DFT results

According to PBE0, tausonite (strontium titanium oxide) has a theoretical direct band gap of 4.362 eV. Experiment gives it a smallest direct gap of 3.75 eV (cubic perovskite).

According to PBEsol, orthorhombic TlGaSeTe (Fmmm, #69) has an E_form of -0.42 eV per atom.

At the PBE level, tetragonal Ba₂PbP₂ (P4̄m2, #115) shows a lowest Γ-point phonon frequency excluding acoustic modes (imaginary reported as negative) of 33.34 1/cm.

According to PBEsol, a two-dimensional (2D) nanosheet of TiVO₄ (uniaxial ΔL/L_0 = +1.5% along the in-plane direction orthogonal to a shortest lattice vector) has an average DOS within approximately ±0.2 eV of the Fermi level of 0.525 states/eV per atom, a spin polarization ratio near the Fermi energy of 99.77 %, a largest local magnetic moment (spin contribution) of 0.942 μ_B, an E_strain of 2.213 meV per atom and an in-plane uniaxial stress (+ tensile, − compressive) of 2.082 N/m.